{"formula": "Ge(111), with one H on each top Ge atom", "case": "etch step (*Ge)3Ge(OH) + H2O(g) + NH3(g) → (*Ge)2Ge(OH)2 + *GeH + NH3(g) (H2O breaking the Ge-Ge back bond, with NH3 as the proton's relay), 1.25 nm² cell", "xc": "r²SCAN+rVV10", "difference in outward supercell dipole between the transition state and the starting surface (TS minus surface) [e Å]": 0.25, "charge q on the reacting O at the TS geometry by Hirshfeld partitioning [e]": -0.31, "charge q on the reacting N at the TS geometry by Hirshfeld partitioning [e]": -0.16, "change in perpendicular dipole moment per cell from the starting surface to the end of the step (positive towards the vacuum, any evolved gas removed) [e Å]": -0.05}
{"formula": "slab of Si(110) whose top-layer atoms are each capped with one H", "case": "etch step (*Si)(*SiH)SiF2 + F2(g) → (*Si)SiF3 + *SiHF (F2 breaking the Si-Si chain bond; once the site has reacted with 1 HF), 1.25 nm² supercell", "xc": "r²SCAN+rVV10", "remark": "the molecule's second half may instead land elsewhere or escape", "shift in the cell's outward dipole moment in the adsorbed-product state, referenced to the surface before the step [e Å]": -0.08}
{"formula": "hydroxylated (101) face of α-cristobalite (SiO2) bearing 4.9 Q³ silanols per nm²", "case": "etch step (*NH)Si(CH3)3 + HF(g) + H2O(g) → *NH2 + H2O(g) + SiF(CH3)3(g) (HF breaking the last Si-N back bond, with H2O as the proton's relay), 1.63 nm² supercell", "xc": "r²SCAN+rVV10", "change in perpendicular dipole moment per cell from the starting surface to the end of the step (positive towards the vacuum, any evolved gas removed) [e Å]": 0.23}
{"formula": "β-Si3N4(0001) with 6.0 × 10¹⁴ Cl/cm² and 6.0 × 10¹⁴ NH/cm²", "case": "etch step (*N)2(*NH)SiCl + HCl(g) → (*N)(*NH)SiCl2 + *NH (HCl breaking the Si-N back bond (to *N)), 1.50 nm² supercell", "xc": "r²SCAN+rVV10", "remark": "the product is barely a minimum", "shift in the cell's outward dipole moment in the adsorbed-product state, referenced to the surface before the step [e Å]": -0.15}
{"formula": "(2×1)-reconstructed Si0.5Ge0.5(100) surface with each dimer atom terminated by one hydrogen atom", "case": "etch step (*Si)2(*SiH)Ge(OH) + H2O(g) + H2O(g) → (*Si)2Ge(OH)2 + *SiH2 + H2O(g) (H2O breaking the Ge-Si dimer bond, with a second H2O as the proton's relay), Ge site with initial bond lengths Ge-O 1.81 Å and Ge-Si 2.40, 2.41, 2.46 Å, breaking the 2.46 Å bond, 1.22 nm² cell", "xc": "r²SCAN+rVV10", "remark": "one random arrangement of the alloy; the saddle may be that of another motion", "difference in outward supercell dipole between the transition state and the starting surface (TS minus surface) [e Å]": 0.19, "charge q on the reacting Ge at the TS geometry by Hirshfeld partitioning [e]": 0.29, "charge q on the reacting Si at the TS geometry by Hirshfeld partitioning [e]": -0.07}
{"formula": "adsorbate-free α-Al2O3(1-102)", "case": "etch step *OH + *OH → *O + H2O(g) (H2O forming from OH and a neighbouring OH; once the site has reacted with 2 HF), 1.22 nm² supercell", "xc": "r²SCAN+rVV10", "difference in outward supercell dipole between the transition state and the starting surface (TS minus surface) [e Å]": -0.10, "slab HOMO energy vs. vacuum after reaction, with any gas-phase product removed [eV]": -7.62, "vacuum-aligned lowest unoccupied level of the product slab, free of gaseous products [eV]": -3.65, "change in perpendicular dipole moment per cell from the starting surface to the end of the step (positive towards the vacuum, any evolved gas removed) [e Å]": -0.40}
{"formula": "amorphous Si2N2O with 1.7 NH2, 3.4 OH and 3.4 NH per nm²", "case": "etch step (*NH)(*O)Si(OH)2 + H2O(g) → (*O)Si(OH)3 + *NH2 (H2O breaking the Si-N back bond; once the site has reacted with 1 H2O), at the Si that starts bonded to O at 1.62, O at 1.63, O at 1.66 and N at 1.71 Å, whose 1.71 Å bond breaks, 1.18 nm² cell", "xc": "r²SCAN+rVV10", "remark": "its edge-sharing tetrahedra may be unusually reactive; one patch of a glass that a learned potential made; one site of one small amorphous model; the surface is metastable, as it has a lower form", "shift in the cell's outward dipole moment in the adsorbed-product state, referenced to the surface before the step [e Å]": -0.20}